DFT results

r²SCAN predicts that Ga2NAs [R3m] (-0.8% biaxial strain in the (0001) plane) has an out-of-plane strain normal to (0001) of 0.407 %.
MGGAC predicts that Be2Hg3Se2Te3 [R3m] has a calculated energy band gap of 0.74 eV.
PBEsol gives TiCoSi [No. 62] (under an applied pressure of 8 GPa) a volume per atom of 12.2 Å³/atom.
In experiments on TiAl3 (I4/mmm), the formation enthalpy is -146.44 kJ/mol (298 K). mBEEF predicts that D022 titanium trialuminide has a formation energy of -0.42 eV atom⁻¹.
PBEsol predicts that Nb2VPt [No. 131] (ferromagnetic (110) planes stacked antiferromagnetically) (remark: doubtful) has a largest atomic spin magnetic moment of 0.239 Bohr magnetons.
RS-DDH predicts that barium silicofluoride [No. 225] has a calculated energy band gap of 12.84 eV.
LDA gives Cu2AgIn4 [No. 166] a N(E) within ~0.2 eV of EF of 0.344 states/eV per atom.
vdW-DF-cx predicts that Nb3HfO8 [Pmmm] (-2% uniaxial strain along [100]) has a N(E) within ~0.4 eV of EF of 0.413 states/eV per atom.